HSE06@PBE predicts that an ultrathin sheet of InS (two layers, turned 180°, S over a hollow) has an E_vac − E_CBM of 4.47 eV.
MACE-MPA-0 (machine-learned potential) gives Fe₄CoCuNi₂ (space group P4/mmm) (1 + 1 superlattice) a volume of 11.6 Å3/atom.
DFT-PBEsol predicts that LiAsSe2 (space group Cm) has a cell parameter a of 5.443 Å, a lattice parameter b of 5.363 Å, a lattice parameter c of 5.647 Å, a crystallographic density Dx of 4.840 g/cm³, a mean nearest-neighbor separation of 2.469 Å and a ∠(a, c) of the conventional cell of 93.22 °.
PBE+D3(BJ) predicts that an ultrathin sheet of SiSSe (two layers, turned 180°, Se over Si) (remark: doubtful) has an ionization potential of 5.87 eV.